DFT results

When a (001) film of SrIrIn2 (around 8 angstroms thick, outermost indium swapped out for aluminum) is calculated with DFT-HSE06 (remark: doubtful: this k-mesh is coarse for a metal), the work function Φ is 3.66 eV.

We ran DFT-PBEsol on Hf4ZrRh(110) surface [#123] (d_slab = 6.8 Å) and found that its work function Φ is 3.99 eV.

We ran DFT-PBEsol on Mg5Pd4Sn(110) surface [#123] (d_slab = 6.6 Å) and found that its work function Φ is 4.11 eV.

When MgRhIn2(001) surface [#63] (d_slab = 4.2 Å) is calculated with DFT-PBEsol, the work function Φ is 3.80 eV.

We ran HISS on the (100) surface of YPt3As [I4mm] (6.0 Å film) and found that its work function Φ is 4.37 eV.

When In8Sn(110) surface [#139] (d_slab = 20.4 Å) is calculated with MS-B86bl, the work function Φ is 3.85 eV.

We ran DFT-PBEsol on a (010) film of Mg5Rh6Bi (thickness ≈ 13 Å, indexed as {110} in the underlying cubic cell, Cd substituted for the outermost Mg) and found that its work function Φ is 4.63 eV.

When V5Cr4(110) surface [#139] (d_slab = 18.4 Å) is calculated with DFT-HSE06, the work function Φ is 5.00 eV.

When a (010) film of Cu3GeO4 (about 11 Å thick (on the ordered crystal's own axes), with Se for the outermost O) is calculated with DFT-PBEsol, the work function Φ is 4.84 eV.

We ran DFT (LDA) on Nb3Cr(110) surface [#225] (d_slab = 6.7 Å) and found that its work function Φ is 4.80 eV.

When IrRh2(001) surface [#141] (d_slab = 22.8 Å) is calculated with optB88-vdW, the work function Φ is 5.24 eV.

We ran r2SCAN+SOC on Mg2Ir2Si(100) surface [#127] (d_slab = 9.1 Å) and found that its work function Φ is 4.00 eV.

We ran DFT-PBEsol on Mg5Sn2(110) surface [#72] (d_slab = 13.1 Å) and found that its work function Φ is 3.56 eV.

We ran DFT-r2SCAN on Pt6Ni5P(001) surface [#71] (d_slab = 11.5 Å) and found that its work function Φ is 5.23 eV.

When the (101) surface of W3MoCr2 [P4/mmm] (8.7 Å film) is calculated with DFT-HSE06, the work function Φ is 4.24 eV.

When the (100) surface of VSiSb [P4/nmm] (7.0 Å film) is calculated with MVS, the work function Φ is 4.45 eV.

We ran DFT-PBEsol on Yb5Si3(10-11) surface [#193] (d_slab = 9.5 Å) and found that its work function Φ is 2.85 eV.

When ZrCoGe(010) surface [#62] (d_slab = 3.9 Å) is calculated with WC, the work function Φ is 4.14 eV.

We ran DFT-PBEsol on CoPt2Cu(100) surface [#139] (d_slab = 7.6 Å) and found that its work function Φ is 5.27 eV.

When MgSc3In(001) surface [#63] (d_slab = 9.3 Å) is calculated with DFT-PBEsol, the work function Φ is 3.58 eV.

When Ag6ZnSn2(110) surface [#71] (d_slab = 11.4 Å) is calculated with DFT-HSE06, the work function Φ is 4.44 eV.

We ran r2SCAN+rVV10 on the (010) surface of NbCoGe [Pnma] (7.4 Å film) and found that its work function Φ is 4.65 eV.

We ran r2SCAN+D3(BJ) on Sc3Pd2Cu(110) surface [#123] (d_slab = 4.6 Å) and found that its work function Φ is 3.42 eV.

We ran HISS on the (0001) surface of Ca2Pd6Si [R-3m] (15.1 Å film) and found that its work function Φ is 4.36 eV.

We ran DFT-PBEsol on Fe3Sn(10-10) surface [#194] (d_slab = 4.6 Å) and found that its work function Φ is 4.57 eV.

We ran DFT-PBEsol on Ta3TiC3Si(010) surface [#8] (d_slab = 4.6 Å) and found that its work function Φ is 3.86 eV.

When IrPtGe4(110) surface [#141] (d_slab = 8.4 Å) is calculated with DFT-HSE06, the work function Φ is 4.90 eV.

We ran BEEF-vdW on FeCo4(0001) surface [#166] (d_slab = 4.0 Å) and found that its work function Φ is 4.77 eV.

We ran r2SCAN+rVV10 on a sheet of WSnS4 [Cm] (3 layers) (remark: doubtful: the result may have an error that comes from the set-up or the analysis) and found that its work function Φ is 6.04 eV.

We ran r2SCAN+D3(BJ) on Ta4Mo(100) surface [#87] (d_slab = 7.3 Å) and found that its work function Φ is 4.03 eV.

We ran DFT-r2SCAN on the (100) surface of Pt3Cu4 [I4/mmm] (5.5 Å film) and found that its work function Φ is 5.46 eV.

We ran DFT-r2SCAN on L12 ZrPt3(111) surface [#221] (d_slab = 6.9 Å) and found that its work function Φ is 5.02 eV.